{"formula": "Ga5Al3Te3Se5", "sg": "P3m1", "case": "at a pressure of 0.5 GPa", "xc": "DFT-LDA", "average electron effective mass [m_e]": 0.37}